DFT results

According to DFT-r2SCAN, beta-CuCNS [R3m, rhombohedral] has a lowest ω_opt(Γ) (< 0 if imaginary) of 113.1 cm⁻¹, an average κL at 300 K of 3.188 W/(m·K), a 300 K lattice thermal conductivity (LTC) transverse to the c axis of 2.442 W/(m·K), a phonon thermal conductivity along the c-axis at 300 K of 4.680 W/(m·K) and a direction-averaged lattice contribution to the thermal conductivity at 300 K with every element isotopically pure of 3.197 W/(m·K).
According to DFT-PBEsol, Al2B6N5P3 [P3m1] (-4.5% biaxial strain in the (0001) plane) has a lowest ω_opt(Γ) (< 0 if imaginary) of 52.92 cm⁻¹.
According to DFT-PBEsol, zinc titanium nitride [P3m1, trigonal] has a lowest ω_opt(Γ) (< 0 if imaginary) of 74.99 cm⁻¹, an average ε∞ of 12.28 and a zero-frequency electronic refractive index (directional average) of 3.503.
According to DFT-PBEsol, MoGe2C3 [P3m1] has a lowest ω_opt(Γ) (< 0 if imaginary) of 92.94 cm⁻¹.
According to PET-OMat-S (machine-learned potential), Ca4BiTe2I [I4/mmm, tetragonal] has a lowest ω_opt(Γ) (< 0 if imaginary) of 46.59 cm⁻¹.
At the DFT-PBEsol level, scandium vanadate [P2/c, monoclinic] (-2.4% uniaxial strain along [010], other dimensions held) shows a lowest ω_opt(Γ) (< 0 if imaginary) of 143.0 cm⁻¹, an average ε∞ of 6.801 and a zero-frequency electronic refractive index (directional average) of 2.608.
According to DFT-PBEsol, CaSnSe2 [R-3m] has a lowest ω_opt(Γ) (< 0 if imaginary) of 67.86 cm⁻¹.
According to DFT-r2SCAN, Hf3Nb5Ru4 [I4/mmm, tetragonal] (+2% uniaxial strain along [001]) has a lowest ω_opt(Γ) (< 0 if imaginary) of 77.84 cm⁻¹.